DFT results

- CsK2IBr4 in C2/c: r2SCAN+rVV10 I–Br nearest-neighbor distance 2.74 Å, K–Br nearest-neighbor distance 3.10 Å, Cs–Br nearest-neighbor distance 3.44 Å
- Ir2HfAl in I4/mmm: r2SCAN (remark: metallic, and in good metals electrons carry most of the heat) κel at 300 K from the Wiedemann–Franz relation 63 W m⁻¹ K⁻¹, ratio of bulk to shear moduli (K/G) 2.05, longitudinal acoustic velocity 4.98 km/s, sound velocity vT (shear mode) 2.71 km/s, mean sound speed 3.02 km/s, θD 360 K, theoretical minimum κL 0.93 W m⁻¹ K⁻¹